According to rev-vdW-DF2, Ru(dmpd)2 adsorbed on Ru(0001) (dmpd: 2,4-dimethylpentadienyl) (remark: this method missed its lab check) has an E_ads (negative if bound) of -1.11 eV and a reaction energy of formation from solid ruthenium, gaseous CH4 and gaseous H2 of 12.92 eV.
At the RPBE-D3//r2SCAN+rVV10 level, NH3 on the bare Y2O3(111) surface, bixbyite structure (coverage 0.52 per nm², intact) shows an adsorption energy E_ads (negative = exothermic) of -0.84 eV.
According to optB88-vdW//rev-vdW-DF2, HI adsorbed on Mo(110) precovered with 10.7 O per nm² (1.12 nm² cell) (remark: the same calculation in rev-vdW-DF2 missed its lab check on clean surfaces; the layer has a lower arrangement that the search missed) has an E_ads (negative if bound) of -0.86 eV.
At the RPBE-D3//r2SCAN+rVV10 level, Si(nPr)(OMe)3 adsorbed on Si0.5Ge0.5(100)-(2×1), with one H on each dimer atom (coverage 0.41 per nm², intact) (remark: not checked against measurements; one random arrangement of the alloy) shows an adsorption energy E_ads (negative = exothermic) of -0.48 eV.
According to RPBE-D3//r2SCAN+rVV10, ClF3 adsorbed on amorphous SiO2 with 4.1 OH per nm² (coverage 0.69 per nm², intact) (remark: the same calculation in r2SCAN+rVV10 missed its lab check; one small patch, and a learned potential made the glass; the surface is metastable, as it has a lower form) has an adsorption energy E_ads (negative = exothermic) of -0.55 eV.
At the r2SCAN+rVV10//rev-vdW-DF2 level, adsorbed O2 on Al/Co-terminated CoAl(110) (remark: the same calculation in rev-vdW-DF2 missed its lab check; some starts fell apart, so it may be short-lived; the slab's lower magnetic state isn't used) shows an E_ads (negative if bound) of -2.16 eV and a reaction energy of formation from gaseous H2O and gaseous H2 of 2.81 eV.
At the optB88-vdW//rev-vdW-DF2 level, RuO4* on RuAl(100) (Al-terminated) with 22.3 Ru per nm² pre-adsorbed (1.07 nm² cell) (remark: the same calculation in rev-vdW-DF2 missed its lab check on clean surfaces; the program warned about an electronic state; it may split as it lands; the layer is metastable) shows an E_ads (negative if bound) of -8.40 eV.
According to ωB97M-V//r2SCAN+rVV10, H2 adsorbed on Si(100)-(2×1), with one NH2 and one H on each dimer, and every NH2 on the same side of the row (coverage 0.85 per nm², intact) (remark: not checked against measurements) has an adsorption energy E_ads (negative = exothermic) of -0.07 eV.
According to rev-vdW-DF2, C2H4 on C-precovered Ir(111) (3.9 C/nm²) (1.03 nm² cell) (remark: this method missed its lab check on clean surfaces; the search may have missed a lower arrangement of the layer) has an E_ads (negative if bound) of -1.14 eV and a coverage-induced change in adsorption energy from the clean surface (positive if weaker) of 0.24 eV.
At the HSE06-D3//r2SCAN+rVV10 level, (3-aminopropyl)triethoxysilane adsorbed on hydroxylated α-Al2O3(0001), with 15.3 bridging OH per nm² (coverage 0.73 per nm², intact) (remark: not checked against measurements) shows an adsorption energy E_ads (negative = exothermic) of -1.53 eV.
At the RPBE-D3//r2SCAN+rVV10 level, BH3 adsorbed on bare monoclinic HfO2(-111) (coverage 0.76 per nm², intact) (remark: not checked against measurements; counts from the monomer, though the vapour can be largely dimers) shows an adsorption energy E_ads (negative = exothermic) of -2.01 eV.
At the ωB97M-V//r2SCAN+rVV10 level, Mo(NMe2)4 adsorbed on hydroxylated monoclinic ZrO2(-111), with 4.5 bridging OH per nm² (coverage 0.75 per nm², intact) (remark: not checked against measurements; at best metastable, as a reacted form is lower in r2SCAN+rVV10; a bond of the surface opens) shows an adsorption energy E_ads (negative = exothermic) of -1.85 eV.
According to r2SCAN+rVV10//rev-vdW-DF2, Ni(iPr-amd)2 adsorbed on Ni/Si-terminated NiSi(111) precovered with 2.6 H per nm² (1.54 nm² cell, iPr-amd: N,N'-diisopropylacetamidinate) (remark: the same calculation in rev-vdW-DF2 missed its lab check on clean surfaces; the surface itself rearranges; the layer rearranges into a higher form than its reference, and a lower one may exist) has an E_ads (negative if bound) of -3.13 eV.
According to rev-vdW-DF2//r2SCAN+rVV10, a freestanding MoS2 monolayer with adsorbed SiCl4 (coverage 0.72 per nm², intact) (remark: not checked against measurements) has an adsorption energy E_ads (negative = exothermic) of -0.37 eV.
At the r2SCAN+rVV10 level, InMe3 adsorbed on bare hexagonal La2O3(0001) (coverage 0.83 per nm², intact) (remark: not checked against measurements) shows an adsorption energy E_ads (negative = exothermic) of -1.73 eV.
According to r2SCAN+rVV10, SF4 adsorbed on bare Cu(111) (coverage 1.14 per nm², intact) (remark: this method missed its lab check) has an adsorption energy E_ads (negative = exothermic) of -0.45 eV.